* vacancy-ordered double perovskite Cs2HfCl6: hybrid DFT (HSE06) cell length a 10.67 angstrom, density 3.588 g/cm^3, average nearest-neighbour interatomic distance 2.751 angstrom; vs measured: a = 10.395 Å (K2PtCl6 type), density 3.9 g/cm³ (single crystal)
* GaAl3PAs3 (space group Cm, No. 8), -0.5% biaxial strain in the (010) plane: DFT-PBEsol static dielectric constant κ 12.0
* V3Au (space group Cmmm, No. 65): DFT (r2SCAN) density 10.15 g/cm^3, average nearest-neighbour interatomic distance 2.572 angstrom, cell length a 3.177 angstrom, lattice parameter b 4.239 angstrom, unit-cell edge length c 8.497 angstrom, average distance from the Au site to its 8 nearest neighbors 2.705 angstrom
* Ba2Sc2Ag2S4TeSe (space group Amm2, No. 38): DFT-PBEsol V/N 24.2 Å^3/atom
* Li3Ag2AuAt6 (space group P31m): hybrid DFT (HSE06) ΔH_f -0.93 eV atom⁻¹
* Ru2InSn (space group P4/mmm, No. 123): RPA@r²SCAN ΔH_f -0.13 eV atom⁻¹
* KRbLaYTe4 (space group P2/m, No. 10): DD-RSH-CAM calculated band gap 2.51 eV
* Cu2Al2STe3 (space group C2): PET-MAD-S 1.6 (machine-learned potential) bulk modulus B 58 GPa
* Hg2SeS (space group Cmmm, No. 65): r²SCAN+D3(BJ)-ATM formation energy referenced to the P42/mnm phases of HgS and HgSe 1.944 meV per atom
* Sr2Li2HfSe5 (space group C2/m, No. 12): hybrid DFT (HSE06) calculated direct gap E_g,dir 1.875 eV
* Pt2Cu3Ag3 (space group Fmmm, No. 69): DFT (r2SCAN) (remark: doubtful: the cell and its end members may not have kept one structure) formation energy referenced to the Pm-3m phases of PtCu3 and PtAg3 84.21 meV per atom
* In4P3Sb (space group P-43m, No. 215): r²SCANh calculated band gap 0.78 eV
* Cd2Be2SSe3 (space group P3m1): LAK ΔH_f -0.77 eV atom⁻¹
* MgZn2In2Se6 (space group P1, No. 1), +2% biaxial strain in the (100) plane: hybrid DFT (HSE06) longest center-to-vertex distance in the Zn coordination polyhedron 2.565 angstrom, out-of-plane strain normal to (100) -1.520 %
* LaAuO2 (space group R-3m, No. 166): DFT-PBEsol V/N 18.9 Å^3/atom
* HfTiAgCu (space group P4mm, No. 99): PET-OMat-S (machine-learned potential) V/N 17.0 Å^3/atom
* Cu2VS4 (space group P-42m, No. 111), +1.6% biaxial strain in the (001) plane: optB88-vdW V/N 21.5 Å^3/atom
* hexagonal YSi2, +3.6% uniaxial strain along [1-100]: DFT (r2SCAN) density of states N(E) averaged over approximately E_F ± 0.2 eV 0.453 states/eV per atom, ⟨v_F⟩ 7.630 10⁵ m/s, applied uniaxial stress (σ > 0 for tension) -1.823 GPa
* PtNiAgAl3 (space group P4mm), on the lattice of PtNiCuAl3: hybrid DFT (HSE06) density of states N(E) averaged over approximately E_F ± 0.2 eV 0.190 states/eV per atom
* ZrS3 (space group P2_1/m, No. 11), -1.5% uniaxial strain along [010]: PET-OMat-S+D3(BJ) (machine-learned potential) (remark: without LO-TO splitting) highest optical phonon frequency at Γ 514 cm^-1; vs measured: unstrained ZrS3 (P21/m): highest zone-centre phonon 527 cm⁻¹ (298 K, Ag mode, Raman)
* Mg3CdTe4 (space group P-43m), -1% uniaxial strain along [111]: DFT (r2SCAN) lowest optical phonon frequency at Γ (imaginary shown as negative) 45.55 cm^-1, lattice thermal conductivity at room temperature, averaged over x, y and z 7.359 W/m-K, lattice thermal conductivity κ_⊥ (normal to c) at room temperature 7.390 W/m-K, lattice thermal conductivity κ_L along c at room temperature 7.297 W/m-K, mean phonon thermal conductivity κ_ph at room temperature, excluding phonon-isotope scattering 7.575 W/m-K
* Zr2WSi2 (space group P4/mbm): mBEEF ΔH_f -0.71 eV atom⁻¹
* In5As4Sb (space group R3m, No. 160), +1.5% uniaxial strain along [11-20]: DFT (r2SCAN) (remark: without LO-TO splitting) highest optical phonon frequency at Γ 222 cm^-1
* Rh3MgIn2 (space group P-3m1, No. 164): PET-OMAD-S (machine-learned potential) Voigt–Reuss–Hill shear modulus 73.96 GPa, VRH-averaged elastic modulus E 190.9 GPa, highest Γ-point phonon frequency of the simulation cell 277.9 cm^-1, formation energy referenced to the Pm-3m phases of RhIn and RhMg -99.59 meV per atom, isotropic Poisson ratio (VRH) 0.290, speed of sound (longitudinal, polycrystalline) 5.024 km/s
* Na2MgZrSe4 (space group P2/m, No. 10): WC (remark: doubtful: it includes the strain energy of another functional's geometry) ΔH_f -1.29 eV atom⁻¹
* RuNi (space group R-3m, No. 166): optB86b-vdW density of states N(E) averaged over approximately E_F ± 0.2 eV 1.355 states/eV per atom, ⟨v_F⟩ 3.635 10⁵ m/s
* KHCl2 (space group R-3m): DFT-PBEsol V/N 30.3 Å^3/atom
* RuRhZnSn (space group F-43m, No. 216): r²SCAN+rVV10 ΔH_f -0.35 eV atom⁻¹
* Sn2STe3 (space group Cm): DFT (LDA) (remark: doubtful: it relaxed to a cell whose proportions differ from the given one's by over 8%) V/N 30.2 Å^3/atom
* Al3BN2P2 (space group P-4m2, No. 115): AM05 (remark: doubtful: the gap is so narrow that the bands may be inverted) directionally averaged hole effective mass (harmonic mean) 0.421 m₀
* Ca6Se3O2 (space group C2/m, No. 12): r²SCANh V/N 22.7 Å^3/atom
* SrLiBi (space group P-6m2, No. 187): DFT-PBEsol (remark: without LO-TO splitting) highest optical phonon frequency at Γ 367 cm^-1